Calculated properties

1. a shorted capacitor of polar (Pca21) ZrO2 (111) between Ru(0001) electrodes, 6 cation planes thick, hcp Ru strained to fit the film, abrupt single-domain model, polarization counted from cubic fluorite, with 1/2 H added for each outermost cation at its top interface, polarized away from the top interface: LDA on r2SCAN+rVV10 geometries (remark: not checked against measurements) out-of-plane electric field E_film (negative if opposed to the polarization P) 1.0 MV/cm
2. (0001)-oriented wurtzite Zn0.67Mg0.33O between short-circuited hafnium-terminated HfN(111) electrodes, monodomain ordered-alloy slab of 8 cation planes, minority cations forming zigzag chains, NaCl-structure HfN strained to be commensurate with the slab: RPBE on r2SCAN+rVV10 geometries (remark: not checked against measurements; an interface reacted; carriers spilled into the film in r2SCAN+rVV10, so barriers and fields reflect a pinned band edge, not the interface) out-of-plane electric field E_film (negative if opposed to the polarization P) -4.4 MV/cm
3. a shorted capacitor of polar (Pca21) HfO2 (001) between Mo(110) electrodes, 8 cation planes thick, bcc Mo strained to fit the film, abrupt single-domain model, polarization counted from cubic fluorite, with 1/2 O added for each outermost cation at its top interface, polarized toward the top interface: TASK on r2SCAN+rVV10 geometries (remark: not checked against measurements) out-of-plane electric field E_film (negative if opposed to the polarization P) -1.2 MV/cm
4. a shorted capacitor of wurtzite Al0.86B0.14N (0001) between MoSi2(110) electrodes, 8 cation planes thick, ordered alloy with zigzag chains of the rarer cation, tetragonal MoSi2 strained to fit the film, abrupt single-domain model: r2SCAN+rVV10 (remark: not checked against measurements; an electrode reconstructed) out-of-plane electric field E_film (negative if opposed to the polarization P) -2.2 MV/cm
5. VN(001)/w-Al0.67Sc0.33N(0001)/VN(001) heterostructure under short-circuit boundary conditions, ferroelectric: 8 cation layers, single domain, ordering: zigzag minority-cation chains, electrodes: rock-salt VN strained to the ferroelectric, interfaces: abrupt: RPBE on r2SCAN+rVV10 geometries (remark: not checked against measurements; sensitive to spin) out-of-plane electric field E_film (negative if opposed to the polarization P) -4.1 MV/cm
6. TiB2/o-Hf0.5Zr0.5O2/TiB2 stack in short circuit ((001)-oriented Pca2_1 film, Ti-terminated (0001) electrodes), ferroelectric: ordered alloy, 8 cation layers, single domain, electrodes: AlB2-type TiB2 strained to the ferroelectric, interfaces: abrupt, polarization reference: cubic fluorite: LDA on r2SCAN+rVV10 geometries (remark: not checked against measurements; a band edge is near the Fermi level in r2SCAN+rVV10, so carriers may spill into the film) out-of-plane electric field E_film (negative if opposed to the polarization P) -3.0 MV/cm
7. T-phase (P4mm) PbZr0.5Ti0.5O3 (001) layer between two grounded Ni (001) contacts, 17 cation monolayers, PbO-terminated, ordered alloy, fcc Ni electrodes pseudomorphically strained to the film, single domain: r2SCAN+rVV10 (remark: not checked against measurements; an interface reacted) out-of-plane electric field E_film (negative if opposed to the polarization P) -0.2 MV/cm
8. a shorted capacitor of wurtzite GaN (0001) between RuO2-ended SrRuO3(001) electrodes, 8 cation planes thick, cubic perovskite SrRuO3 strained to fit the film, single domain: RPBE on r2SCAN+rVV10 geometries (remark: not checked against measurements; an electrode reconstructed; an interface reacted; a band edge may be pinned at the Fermi level) out-of-plane electric field E_film (negative if opposed to the polarization P) -6.1 MV/cm